formula; symmetry; system; functional; remark; result
trigonal NaCuBrI (11-20) surface; P3m1, No. 156; 10.8 Å slab; HISS; -; theoretical band-gap energy 3.80 eV
tetragonal intermetallic TiRh3In2; P4/mmm, No. 123; -; MACE-MPA-0 (machine-learned potential); -; "polycrystalline shear modulus in the Voigt-Reuss-Hill approximation 36.92 GPa; Young's modulus (Voigt–Reuss–Hill average) 101.4 GPa; elastic stiffness c11 173.6 GPa; elastic stiffness c12 132.4 GPa; elastic stiffness c13 123.8 GPa; elastic stiffness c33 131.5 GPa"
tetragonal intermetallic MoPt4 (1 0 0) surface; I4/m, No. 87; 12.4 Å slab; r²SCAN; -; surface energy 2.59 J/m^2
wolframite-type ScNbO4; P2/c; Na substituting for Sc, 1 in 4; r²SCAN; -; energy of substitution 9.54 eV
orthorhombic Cs2ZnS2 (cesium zinc sulfide); Ibam, No. 72; neutral vacancy on the Cs sublattice, supercell size: 30 atoms; HSE06; -; "theoretical largest spacing between adjacent energy levels near the Fermi level 2.957 eV; theoretical E_LUMO − E_HOMO 0.548 eV; total spin magnetic moment of the cell 1 μB; highest spin moment of any atom 0.295 μB"
Ca3Al3Si2TaO14; P321; Ge substituting for Al, 1 in 9; r²SCAN; -; energy of substitution 5.98 eV
monoclinic GdO2 (gadolinium oxide); C2/m, No. 12; (0 1 0) surface, 7.8 Å slab; HSE06; -; valence band maximum below the vacuum level 5.10 eV
WAl; P4/nmm; (101) surface, 11.3 Å film; r2SCAN+SOC; -; N(E) within ~0.2 eV of E_F 0.402 states/eV per atom
Mg2NbIr; F-43m; (110) surface, 18.0 Å film; r2SCAN+rVV10; doubtful: it includes the strain energy of another functional's geometry; surface energy 1.96 J/m^2
tetragonal AuGa5Te8 (gold gallium telluride); P-42m, No. 111; -; PET-OMat-S (machine-learned potential); -; K_0 28 GPa
monoclinic AsSBr; P21/m, No. 11; Ge substitutional on As, substitution level 1/8; LDA; doubtful: it includes the strain energy of another functional's geometry; energy of substitution 0.10 eV
cubic Cs2RbFeF6 (cesium rubidium iron fluoride); Fm-3m, No. 225; (1 1 0) surface, 6.5 Å slab; LDA; doubtful: it includes the strain energy of another functional's geometry; surface energy 0.35 J/m^2